Relaxed structures from a DFT study of a Si dangling bond (backed by one Ge, one O and one Si) near the interface of HfO2/SiO2 on Si0.5Ge0.5(001) strained to Si

They can include metastable forms and reference structures, such as a clean host or a free molecule. Learned potentials proposed many of the starting structures, and made any amorphous part.

A reaction's end (Ge40H6Hf33O131Si82), relaxed in HSE06:
292
Lattice="10.8885 0 0 0 10.8885 0 1.0953 -0.3708 38.3968" pbc="T T T"
O 2.732 8.239 0.007
O 2.764 2.789 0.054
O 8.269 8.116 0.062
Si 4.005 3.833 0.197
Si 9.432 9.242 0.167
Si 3.909 9.335 0.19
Si 1.562 1.723 0.284
Si 1.835 6.923 0.315
Si 7.188 6.944 0.344
Si 7.476 1.802 0.446
Si 9.091 3.603 0.473
Si 2.788 0.048 1.479
Si 0.115 8.044 1.494
Ge 5.547 8.195 1.492
Si 8.436 0.015 1.582
Si 5.621 2.72 1.569
Si 2.978 5.423 1.628
Ge 10.918 2.752 1.701
Si 8.26 5.39 1.703
Si 4.209 1.336 2.912
Ge 1.49 9.484 2.885
Ge 6.956 9.565 2.931
Ge 1.504 4.139 3.017
Ge 4.271 6.828 3.027
Si 9.689 6.752 2.988
Ge 9.699 1.284 3.132
Ge 6.881 4.068 3.086
Si 5.537 -0.011 4.347
Si 2.874 2.691 4.323
Si 8.315 8.143 4.313
Si 8.314 2.713 4.433
Si 11.011 5.452 4.431
Si 2.877 8.205 4.36
Ge 5.579 5.468 4.505
Ge 0.213 10.801 4.464
Ge 6.933 1.326 5.763
Ge 1.57 1.37 5.823
Ge 4.143 4.059 5.804
Si 9.678 4.066 5.811
Ge 1.531 6.82 5.763
Ge 7.012 6.848 5.846
Si 4.229 9.524 5.784
Ge 9.623 9.473 5.799
Si 2.916 -0.011 7.206
Si 8.312 0.002 7.179
Ge 5.576 2.712 7.188
Si 11.018 2.704 7.198
Si 8.354 5.425 7.209
Si 2.86 5.476 7.199
Ge 11.031 8.136 7.216
Si 5.568 8.175 7.204
Si 9.657 1.34 8.574
Ge 4.23 1.361 8.641
Ge 1.516 4.09 8.577
Ge 6.959 4.087 8.608
Si 4.232 6.792 8.588
Ge 1.528 9.533 8.608
Ge 6.982 9.522 8.59
Ge 9.661 6.782 8.657
Ge 5.646 0.01 10.042
Si 10.967 -0.035 9.965
Si 8.311 2.679 9.975
Si 2.912 2.796 9.997
Si 5.56 5.435 9.993
Si 2.912 8.154 9.978
Si 8.324 8.184 10.036
Ge 11.05 5.419 10.065
Ge 1.514 1.354 11.233
Ge 9.592 4.05 11.413
Si 4.267 4.104 11.448
Ge 1.561 6.84 11.431
Ge 6.938 6.792 11.387
Ge 4.268 9.499 11.411
Si 9.654 9.528 11.444
Ge 7.007 1.376 11.505
Si 2.896 0.076 12.641
Ge 11.018 2.622 12.706
Si 2.954 5.503 12.821
Si 8.272 5.457 12.813
Si 11.026 8.18 12.801
Si 8.313 -0.065 12.914
Si 5.592 2.737 12.874
Ge 5.643 8.159 12.909
Ge 1.528 4.063 14.007
Ge 1.591 9.599 14.036
Si 4.216 1.302 14.147
Si 9.664 6.811 14.154
Ge 9.72 1.271 14.259
Ge 6.937 4.114 14.306
Ge 4.186 6.867 14.382
Ge 7.01 9.507 14.472
Si 10.869 5.212 15.331
Si 2.619 2.503 15.365
Si 0.529 0.186 15.517
Si 8.676 2.972 15.484
Si 3.249 8.785 15.521
Si 5.033 10.43 15.501
Si 5.83 5.765 15.655
Si 8.243 7.822 15.767
O 1.545 1.399 15.909
O 9.786 4.104 15.927
O 7.04 6.772 16.077
H 0.725 5.859 16.431
O 3.083 3.292 16.709
O 8.147 2.218 16.829
H 5.271 0.022 16.892
O 11.207 10.276 16.933
O 2.496 8.688 17.003
O 5.13 5.406 17.075
O 8.945 8.052 17.244
Si 1.299 9.373 17.875
Si 7.877 2.727 18.337
Si 2.608 3.365 18.254
O 6.492 3.557 18.268
O 10.063 5.907 18.328
O 1.091 3.974 18.37
Si 5.322 4.646 18.474
Si 9.814 7.496 18.506
O 11.247 8.241 18.539
O 9.253 3.47 18.801
O 2.685 1.884 18.87
O 3.833 4.19 18.952
Si 10.533 4.484 18.961
O 1.982 10.249 19.05
O 7.492 1.501 19.289
O 5.938 5.581 19.643
Si 2.092 0.764 19.852
O 9.042 7.755 19.94
O 0.596 1.284 20.226
O 6.702 10.082 20.304
O 10.758 4.711 20.532
Si 7.567 0.553 20.578
O 9.161 0.267 20.771
Si 6.415 5.198 21.143
O 2.968 0.613 21.194
Si 10.419 1.042 21.387
O 7.86 4.546 21.406
Si 9.238 7.996 21.535
Hf 6.039 8.807 21.63
O 5.321 4.168 21.784
O 6.417 6.671 21.84
O 10.407 8.948 21.921
O 7.111 1.218 21.967
O 3.296 5.778 22.003
Hf 9.753 4.476 22.147
O 10.065 2.424 22.231
O 4.193 8.248 22.209
O 9.356 6.584 22.384
O 7.899 8.57 22.362
O 2.89 3.17 22.513
Si 3.928 4.388 22.535
O 1.601 7.718 22.481
O 11.067 0.286 22.667
Si 3.061 7.207 22.702
O 5.455 10.275 22.907
Hf 3.179 1.054 23.107
Hf 0.738 9.249 23.45
O 11.317 4.819 23.473
O 2.633 9.977 23.609
Hf 7.625 6.653 23.653
Hf 6.621 0.864 23.856
O 4.935 1.956 23.905
O 1.622 1.832 24.046
O 3.882 4.622 24.187
O 6.514 5.029 24.156
Hf 10.476 1.558 24.282
O 8.447 2.001 24.334
O 8.897 4.884 24.272
O 3.394 7.233 24.374
O 5.925 7.629 24.372
Hf 1.883 3.845 24.502
Hf 4.486 9.213 24.455
O 11.505 7.847 24.986
Hf 10.47 6.049 25.055
O 8.776 7.459 25.108
O 10.684 10.626 25.065
O 6.265 10.172 25.224
Hf 7.542 3.627 25.342
Hf 5.088 5.939 25.319
O 3.758 0.348 25.394
O 11.05 3.082 25.588
O 1.422 5.503 25.779
O 6.618 1.696 25.858
Hf 4.583 2.207 26.035
O 2.758 3.022 26.218
O 5.629 4.027 26.264
Hf 2.2 7.336 26.334
O 3.755 8.791 26.354
O 6.746 6.287 26.657
O 3.8 6.049 26.835
O 9.837 6.017 26.932
O 8.657 9.784 26.851
Hf 6.874 -0.226 27.083
Hf 8.353 7.597 27.109
Hf 10.578 10.442 27.116
O 1.508 0.788 27.185
O 8.035 3.773 27.235
O 1.331 9.138 27.2
Hf 3.07 10.487 27.239
O 9.982 1.471 27.371
Hf 0.99 2.728 27.488
O 4.741 0.915 27.676
O 6.555 8.841 27.891
Hf 6.562 4.937 28.226
O 10.027 7.953 28.349
O 1.987 6.918 28.391
O 7.312 1.157 28.511
O 10.439 3.932 28.523
O 2.296 3.812 28.643
Hf 8.925 2.517 28.701
O 4.961 3.699 28.805
Hf 3.43 5.495 28.816
O 8.079 6.19 28.871
Hf 10.012 5.877 29.075
O 5.271 6.419 29.171
O 2.83 9.728 29.201
O 10.68 10.344 29.198
Hf 0.886 8.527 29.305
Hf 5.651 1.901 29.534
O 0.99 1.888 29.68
O 7.354 3.482 29.735
Hf 5.825 8.353 29.72
O 5.458 10.498 29.98
O 3.788 1.524 30.227
O 11.12 6.958 30.442
Hf 2.422 2.996 30.521
O 9.335 1.895 30.587
O 2.952 5.142 30.702
O 7.437 8.228 30.701
Hf 10.959 0.506 30.902
Hf 3.662 10.383 30.852
O 9.604 4.675 31.068
O 4.473 8.496 31.233
O 0.973 9.373 31.212
O 5.913 2.518 31.576
Hf 7.993 3.258 31.721
O 2.012 0.854 31.927
O 1.127 3.71 31.974
Si 10.648 4.519 32.279
Si 7.776 8.426 32.265
O 3.568 3.411 32.377
O 7.14 4.941 32.404
O 9.233 7.863 32.524
Hf 11.22 7.892 32.479
O 9.944 0.105 32.584
O 2.462 7.244 32.625
O 7.528 9.97 32.64
Si 4.886 2.627 32.842
Hf 2.578 5.209 32.78
O 7.882 1.72 32.945
O 11.31 5.831 32.933
O 3.29 9.858 33.038
O 6.572 7.609 33.084
Si 8.48 0.261 33.24
O 4.309 1.148 33.21
Si 2.808 0.491 33.319
O 4.801 5.975 33.257
Hf 4.135 7.97 33.286
O 9.846 3.601 33.382
Si 6.449 5.956 33.414
O 5.464 3.353 34.181
O 11.228 8.745 34.271
O 1.971 0.79 34.627
O 2.536 5.242 34.738
O 7.258 5.856 34.824
O 8.356 0.082 34.86
Si 10.066 3.45 35.042
O 3.565 7.627 35.204
O 11.587 2.903 35.396
O 8.874 2.522 35.558
O 9.717 4.926 35.576
O 9.333 7.459 35.589
O 3.549 2.511 35.667
Si 5.17 2.797 35.704
Si 10.818 8.153 35.707
O 6.291 1.603 35.772
Si 2.013 1.95 35.768
Si 8.558 6.055 35.791
Si 2.537 6.469 35.783
Si 7.894 1.262 35.858
O 1.04 7.028 36.034
H 4.879 8.76 36.444
O 5.471 3.75 36.993
O 10.854 9.196 36.98
O 5.433 9.295 37.032
O 1.891 1.239 37.214
O 2.873 5.839 37.246
O 7.934 5.93 37.281
O 8.216 0.821 37.363
H 10.654 3.638 37.531
H 5.789 0.489 37.683
H 5.739 0.726 38.388
